{"compound": "SrAg2Al2", "space_group": "P4/nmm, tetragonal", "system": "(110) surface, film thickness 4.4 Å", "method": "HSE12s", "remark": "doubtful", "density of states within about 0.2 eV of the Fermi energy [states/eV per atom]": 0.388}
{"compound": "Y8Al", "space_group": "I4/mmm, tetragonal", "system": "(100) surface, film thickness 10.4 Å", "method": "SCAN+rVV10", "remark": "doubtful: it includes the strain energy of another functional's geometry", "specific surface energy [J/m²]": 1.17}